First-principles data

- wurtzite gallium nitride, Os dopant on a Ga site (Os_Ga), charge +3, spin 1, about C3v symmetry, nucleus: Ga with 4 N at 1.92 to 2.08 Å, 3.29 Å from the atom with the most spin, mean of 3 alike: HSE06 (remark: the isotropic part lacks core polarization) principal value of A(⁶⁹Ga) closest to zero 0.35 MHz, ⁶⁹Ga A-tensor eigenvalue of intermediate magnitude 0.48 MHz, ⁶⁹Ga principal hyperfine coupling constant (largest in magnitude) 11.6 MHz
- monoclinic gallium oxide, Ca dopant on a Ga site (Ca_Ga), charge 0, spin 1/2, on the Ga site with 6 O at a mean 2.00 Å, about C1 symmetry, nucleus: Ga with 6 O at 1.93 to 2.08 Å, 3.51 Å from the atom with the most spin: HSE06 (remark: the isotropic part lacks core polarization) principal value of A(⁶⁹Ga) closest to zero -6.19 MHz, ⁶⁹Ga A-tensor eigenvalue of intermediate magnitude -7.38 MHz, ⁶⁹Ga principal hyperfine coupling constant (largest in magnitude) -7.51 MHz
- 4H-silicon carbide, complex formed by a Ga dopant on a Si site and interstitial C (Ga_Si–C_i), 4H polytype, charge 0, spin 1/2, on the quasi-cubic site of Si, about Cs symmetry, nucleus: Ga with 5 C at 1.96 to 2.21 Å, part of the defect, 2.2 Å from the atom with the most spin: HSE06 (remark: the isotropic part lacks core polarization) principal value of A(⁶⁹Ga) closest to zero -4.87 MHz, ⁶⁹Ga A-tensor eigenvalue of intermediate magnitude -7.27 MHz, ⁶⁹Ga principal hyperfine coupling constant (largest in magnitude) -10.4 MHz
- zinc-blende GaP [F-43m], Cd on Ga's site next to interstitial H, charge -1, spin 1/2, about C3v symmetry, nucleus: Ga with 4 P at 2.36 to 2.37 Å, 2.97 Å from the atom with the most spin, mean of 3 alike: HSE06 (remark: this charge is never the stable one; the isotropic part lacks core polarization) principal value of A(⁶⁹Ga) closest to zero 33.0 MHz, ⁶⁹Ga A-tensor eigenvalue of intermediate magnitude 33.5 MHz, ⁶⁹Ga principal hyperfine coupling constant (largest in magnitude) 34.0 MHz